DFT results

Ta2Nb5 (R-3m), (0001) surface, 6.6 Å film / r2SCAN+SOC / density of states within about 0.2 eV of the Fermi energy 1.072 states/eV per atom
AuAg4, (001) slab, about 10 Å thick ({100} on the underlying cubic axes), with Cu for the outermost Ag / r²SCAN / density of states within about 0.2 eV of the Fermi energy 0.238 states/eV per atom
HfPd3(0001) (R-3m), 18.3 Å film / HSE / density of states within about 0.2 eV of the Fermi energy 0.110 states/eV per atom
CaSc4Pd5, (110) slab, about 9 Å thick (on the ordered crystal's own axes) / GGA-PBEsol / density of states within about 0.2 eV of the Fermi energy 0.619 states/eV per atom
Ti2Nb2CN3(110) (P4/mmm), 6.5 Å film / r²SCAN (remark: doubtful) / density of states within about 0.2 eV of the Fermi energy 0.446 states/eV per atom
Rb3O4F (I4/mmm), (100) surface, 10.1 Å film / r2SCAN+D3(BJ) / density of states within about 0.2 eV of the Fermi energy 1.565 states/eV per atom
Sr2Rh, (111) slab, about 8 Å thick, with Ca for the outermost Sr / WC / density of states within about 0.2 eV of the Fermi energy 0.998 states/eV per atom
Ti5AlSb2(101) (I4/mcm), 9.2 Å film / vdW-DF-cx / density of states within about 0.2 eV of the Fermi energy 1.220 states/eV per atom